formula	space group	method	result
NbRh2Cu	P4/mmm	r2SCAN meta-GGA	imaginary dielectric function ε2 (interband only) at 0.5 eV 14; imaginary dielectric function ε2 (interband only) at 0.75 eV 20; imaginary dielectric function ε2 (interband only) at 1 eV 25; imaginary dielectric function ε2 (interband only) at 1.25 eV 32; imaginary dielectric function ε2 (interband only) at 1.5 eV 41; imaginary dielectric function ε2 (interband only) at 2 eV 43
CrPt8Cu2	C2/m	r2SCAN meta-GGA	volume per atom 15 Å³/atom